chlorine incorporated in place of oxygen in an amorphous InGaZnO4 network quenched at 270 kelvin per picosecond, charge +1, as a chloride ion, with Cl bonded to Zn at 2.25 Å, Zn at 2.50 Å
functional: DFT (r2SCAN)
remark: a learned potential made the glass
highest harmonic wavenumber of the defect's atoms, with the host held: 287 cm-1
Bader charge of that Cl: -0.65 e